First-principles data

Ca2MgP2 (space group Cmc21) | HSE06 | formation energy: -1.2 eV/atom
Nb2Mo2Fe3 (space group P6/mmm) | PBE | magnetic moment: 0.0 μB/atom
Mn3SeS2 (space group Cmcm) | HSE06 | magnetic moment: 0.0 μB/atom
SrMnIrO6 (space group P312), transition: Néel | PBE force theorem | Curie-Weiss temperature by the force theorem: -495 K | magnon bandwidth by the force theorem: 222 meV | magnon speed by the force theorem: 16.2 km/s
Rb3Cr5O10 (space group Cm) | r²SCAN+rVV10 | bulk modulus: 103 GPa
La2SnSe3 (space group P-4m2) | HSE06 | magnetic moment: 0.0 μB/atom
CaRu4B4 (space group P42/n) | PBE | magnetic moment: 0.0 μB/atom
Lu2Ni2Al (space group Immm) | r2SCAN | formation energy: -0.6 eV/atom
Co3V2O10 (space group R-3m) | r2SCAN (remark: the magnetic order is undecided) | magnetic moment: 0.1 μB/atom
LiMnN (space group F-43m) | PBE | largest atomic moment: 3.36 μB | magnetisation: 0.00 T | lead of parallel spins over the best other order: -407 meV per magnetic atom
CsMgPdF5 (space group Cmcm) | r²SCAN+rVV10 | largest atomic moment: 1.37 μB | magnetisation: 0.00 T | lead of parallel spins over the best other order: -87 meV per magnetic atom
Cs2TlSbCl6 (space group Fm-3m) | r²SCAN+rVV10 | formation energy: -1.6 eV/atom